Simulation summary

Sr2Pt2Ga3Sn in Cm, #8 | DFT (r2SCAN) | Pt 5d electron count per atom (filled states) 9.1 | centre of gravity of the occupied Pt 5d states with respect to the Fermi energy -3.62 eV | Ga 4s electron count per atom (filled states) 1.3 | centre of gravity of the occupied Ga 4s states with respect to the Fermi energy -6.25 eV | Ga 4p electron count per atom (filled states) 2.4 | centre of gravity of the occupied Ga 4p states with respect to the Fermi energy -2.88 eV
CH4LiO3P in P21/c, #14 | r²SCAN+rVV10 | H 1s electron count per atom (filled states) 0.7 | occupied H 1s band center relative to the valence band maximum -5.59 eV | C 2p electron count per atom (filled states) 3.6 | occupied C 2p band center relative to the valence band maximum -3.32 eV | P 3p electron count per atom (filled states) 1.4 | occupied P 3p band center relative to the valence band maximum -5.18 eV
Ba2Ag5In5 in Amm2, #38 | DFT (r2SCAN) | Ba 5p electron count per atom (filled states) 6.0 | centre of gravity of the occupied Ba 5p states with respect to the Fermi energy -14.23 eV | Ag 4d electron count per atom (filled states) 9.8 | centre of gravity of the occupied Ag 4d states with respect to the Fermi energy -5.05 eV | In 5s electron count per atom (filled states) 1.2 | centre of gravity of the occupied In 5s states with respect to the Fermi energy -5.80 eV
Hf6Fe16Si7 in Fm-3m | DFT (r2SCAN) | Hf 5d electron count per atom (filled states) 3.2 | centre of gravity of the occupied Hf 5d states with respect to the Fermi energy -2.23 eV | Fe 3d electron count per atom (filled states) 6.8 | centre of gravity of the occupied Fe 3d states with respect to the Fermi energy -2.60 eV | Si 3p electron count per atom (filled states) 3.2 | centre of gravity of the occupied Si 3p states with respect to the Fermi energy -4.20 eV
Y2Co17H3 in R-3m | DFT (r2SCAN) | Y 4d electron count per atom (filled states) 2.3 | centre of gravity of the occupied Y 4d states with respect to the Fermi energy -3.03 eV | Co 3d electron count per atom (filled states) 7.8 | centre of gravity of the occupied Co 3d states with respect to the Fermi energy -2.75 eV | H 1s electron count per atom (filled states) 1.2 | centre of gravity of the occupied H 1s states with respect to the Fermi energy -7.49 eV
C17H17I2N2P in P-1, #2 | r²SCAN+rVV10 | N 2p electron count per atom (filled states) 2.9 | occupied N 2p band center relative to the valence band maximum -6.45 eV | I 5p electron count per atom (filled states) 5.2 | occupied I 5p band center relative to the valence band maximum -0.92 eV
SrLa3Ir8 in R3m, #160 | DFT (r2SCAN) | La 5d electron count per atom (filled states) 2.3 | centre of gravity of the occupied La 5d states with respect to the Fermi energy -2.95 eV | La 4f electron count per atom (filled states) 0.3 | centre of gravity of the occupied La 4f states with respect to the Fermi energy -1.88 eV | Ir 5d electron count per atom (filled states) 8.0 | centre of gravity of the occupied Ir 5d states with respect to the Fermi energy -2.57 eV
Pb4O2(SO4)(OH)2 in P-1, #2 | r²SCAN+rVV10 | Pb 6s electron count per atom (filled states) 1.8 | occupied Pb 6s band center relative to the valence band maximum -5.68 eV | Pb 6p electron count per atom (filled states) 1.0 | occupied Pb 6p band center relative to the valence band maximum -2.95 eV | H 1s electron count per atom (filled states) 0.3 | occupied H 1s band center relative to the valence band maximum -6.08 eV
C14H18O8 in P21, #4 | r²SCAN+rVV10 | C 2p electron count per atom (filled states) 2.6 | occupied C 2p band center relative to the valence band maximum -4.63 eV | H 1s electron count per atom (filled states) 0.7 | occupied H 1s band center relative to the valence band maximum -4.50 eV | O 2p electron count per atom (filled states) 4.5 | occupied O 2p band center relative to the valence band maximum -3.30 eV
SrAuZn2Al in Imm2, #44 | DFT (r2SCAN) | Au 5d electron count per atom (filled states) 9.7 | centre of gravity of the occupied Au 5d states with respect to the Fermi energy -5.08 eV | Zn 3d electron count per atom (filled states) 10 | centre of gravity of the occupied Zn 3d states with respect to the Fermi energy -7.43 eV | Al 3p electron count per atom (filled states) 3.1 | centre of gravity of the occupied Al 3p states with respect to the Fermi energy -2.70 eV
BaSr2CdBr8 in P2/m, #10 | r²SCAN+rVV10 | Ba 5p electron count per atom (filled states) 6.0 | occupied Ba 5p band center relative to the valence band maximum -11.15 eV | Cd 4d electron count per atom (filled states) 10 | occupied Cd 4d band center relative to the valence band maximum -6.93 eV | Br 4p electron count per atom (filled states) 5.8 | occupied Br 4p band center relative to the valence band maximum -1.10 eV
LaCuGe in I41md | DFT (r2SCAN) | Ge 4s electron count per atom (filled states) 1.4 | centre of gravity of the occupied Ge 4s states with respect to the Fermi energy -8.44 eV | Ge 4p electron count per atom (filled states) 3.3 | centre of gravity of the occupied Ge 4p states with respect to the Fermi energy -2.14 eV
HfNbMnFe in F-43m, #216 | DFT (r2SCAN) | Fe 3d electron count per atom (filled states) 6.9 | centre of gravity of the occupied Fe 3d states with respect to the Fermi energy -1.92 eV
Ti6VIr5 in Cmmm | DFT (r2SCAN) | Ti 3d electron count per atom (filled states) 2.8 | centre of gravity of the occupied Ti 3d states with respect to the Fermi energy -2.87 eV | V 3d electron count per atom (filled states) 4.1 | centre of gravity of the occupied V 3d states with respect to the Fermi energy -1.24 eV | Ir 5d electron count per atom (filled states) 8.0 | centre of gravity of the occupied Ir 5d states with respect to the Fermi energy -3.98 eV
Ra3CoO5 in I4/mcm, #140 | r²SCAN+U | Co 3d electron count per atom (filled states) 6.7 | occupied Co 3d band center relative to the valence band maximum -5.79 eV | O 2p electron count per atom (filled states) 5.2 | occupied O 2p band center relative to the valence band maximum -2.36 eV
Sc4GePTe2 in P2/m | DFT (r2SCAN) | P 3p electron count per atom (filled states) 4.1 | centre of gravity of the occupied P 3p states with respect to the Fermi energy -3.39 eV | Te 5s electron count per atom (filled states) 1.7 | centre of gravity of the occupied Te 5s states with respect to the Fermi energy -12.23 eV | Te 5p electron count per atom (filled states) 4.7 | centre of gravity of the occupied Te 5p states with respect to the Fermi energy -3.84 eV